{"formula": "cubic zinc selenide", "case": "V(Se)–N(Se) pair, q = -1", "xc": "r2SCAN", "remark": "such values missed their lab check, which had only other elements", "initial-state Zn 2p core-level shift ΔE_B with respect to the perfect crystal for the atom at 4.2 Å from the defect centre [eV]": -0.37, "initial-state Se 3d BE shift vs. the perfect crystal (avg. of 2 atoms, 4.3 Å from defect center) [eV]": -0.33, "initial-state Se 3d BE shift vs. the perfect crystal (avg. of 2 atoms, 4.4 Å from defect center) [eV]": -0.39, "selenium 3d initial-state chemical shift in binding energy, referenced to the perfect lattice and averaged over the 2 atoms in the lower-valued of 2 distinct sets lying 5.1 Å from the centre of the defect [eV]": -0.37, "selenium 3d initial-state chemical shift in binding energy, referenced to the perfect lattice and averaged over the 2 atoms in the higher-valued of 2 distinct sets lying 5.1 Å from the centre of the defect [eV]": -0.29}